r²SCAN run on a-InGaZnO4 at a low density of 4.75 g/cm³, Ga atom (bonded to 5 O; to 4 O without the defect; 3.26 Å from the defect) at an O vacancy (charge +2; the missing O was bonded to 2 In and 1 Zn; nearest metals In at 2.5 Å, Zn at 2.6 Å, In at 2.7 Å, Ga at 3.3 Å and Ga at 3.6 Å) (remark: such values missed their lab check; a learned potential made the glass; the structure isn't a minimum in HSE06; includes a lasting rearrangement of the glass) finished: ⁷¹Ga quadrupole coupling constant (C_Q) = -10.3 MHz, electric-field-gradient (EFG) asymmetry η = 0.62